At the r²SCAN level, CuAl2-type NiZr2(101) surface (t_film = 4.1 Å) (remark: doubtful: it includes the strain energy of another functional's geometry) shows a surface energy σ of 1.81 J/m².
According to GGA-PBEsol, neutral Cu in an interstitial position in orthorhombic ordered Sn0.125Si0.875 (space group Cmm2) (calculated in a cell of 24 atoms) (remark: doubtful) has a M_tot per cell of 0.002 μ_B and a maximum atom-resolved spin moment of 0.000 μ_B.
At the HSE06@PBE level, a neutral F vacancy defect in tetragonal AuF4Na (space group I4/mcm) (calculated in a cell of 24 atoms) (remark: doubtful) shows a theoretical maximum bandgap in the neighbourhood of the Fermi energy of 2.449 eV.
At the r2SCAN+rVV10 level, a neutral N vacancy defect (site 6 of 6) in monoclinic N6NbTa5 (space group Pm) (calculated in a cell of 24 atoms) shows a density of states within about 0.4 eV of the Fermi energy of 0.212 states/eV per atom.
At the rev-vdW-DF2 level, Sb replacing Te (site 3 of 3) in trigonal ordered MoSe0.5Te1.5 (space group P3m1) (substitution level 1/12) shows a cell length a of 3.465 angstrom, a cell length c of 13.74 angstrom, a ⟨dNN⟩ (dopant site, 3-fold coordination) of 2.777 angstrom and a volume change per atom of -0.913 %.
According to GGA-PBE, tetragonal CuO4Sr2(001) surface (space group I4/mmm) (t_film = 18.1 Å) (remark: doubtful: it includes the strain energy of another functional's geometry) has a surface energy σ of 0.45 J/m².
According to GGA-PBEsol, In substituting for Si (3-fold site) in Si2CGe (space group Pmn21) (12.5% In) has a cell length a of 3.404 angstrom, a b-axis length of 7.221 angstrom, a cell length c of 5.070 angstrom, a ⟨dNN⟩ (dopant site, 3-fold coordination) of 2.218 angstrom and a volume change per atom of 5.307 %.
At the r2SCAN+SOC level, trigonal CuInO2(11-20) surface (space group P3m1) (t_film = 3.4 Å) shows an ionization energy of 5.08 eV.
According to PBE+D3(BJ), As substituting for S (site 2 of 8) in TiSn2NbS8 (space group P3m1) (12.5% As) has a density of states within about 0.4 eV of the Fermi energy of 0.341 states/eV per atom.
At the LDA level, cubic ordered Sr0.75Ca0.25Se (space group Pm-3m) shows an electron effective mass of 0.35 m₀.
According to LDA, Sn replacing Hg in orthorhombic HgMg2 (space group Pnma) (substitution level 1/8) has a density of states within about 0.4 eV of the Fermi energy of 0.332 states/eV per atom.
At the optB88-vdW level, trigonal HfOTe(11-20) surface (space group P3m1) (t_film = 5.3 Å) shows an electron affinity (EA) of 4.27 eV.
According to PW91, the (010) surface of Ta2O5 (space group Cmmm) (13.0 Å film) has an ionization energy of 5.65 eV.
At the r2SCAN+D3(BJ) level, the (0001) face of hexagonal diamond (C) (H-terminated 12.5 Å slab) shows an ionization energy of 3.22 eV.
According to GGA-PBEsol, monoclinic AlInN4ScY (space group Cm) has a volume of 14.3 Å3/atom.
According to GGA-PBE, hexagonal C2NbSi(10-10) surface (space group P63mc) (t_film = 11.0 Å) has a density of states within about 0.2 eV of the Fermi energy of 0.322 states/eV per atom.